Compound; Space group; Case; Theory; Remark; Highest phonon wavenumber at q = 0 (without LO–TO splitting) [1/cm]
Sr2Ca2Cd2P2BiSb; Cm; -; PBEsol; without LO-TO splitting; 261
ordered Ga0.4Al0.6P; I-4m2; under an applied pressure of 3 GPa; GFN1-xTB (tight binding); without LO-TO splitting; 434
HgIn4SeTe2; P2/m; under an applied pressure of 1 GPa; r²SCAN; without LO-TO splitting; 126
Li2KP; R3m; -; PBEsol; without LO-TO splitting; 469
Rb2ZnCl4; I4/mmm; -; r²SCAN; without LO-TO splitting; 220
Pd2VNb; P4/mmm; -; MACE-MPA-0 (machine-learned potential); without LO-TO splitting; 206
Ta2TiSb; Ama2; -; PET-OMat-S (machine-learned potential); without LO-TO splitting; 282
L12 Fe3Ge; -; -0.8% isotropic strain within the (001) plane; HSE06; without LO-TO splitting; 296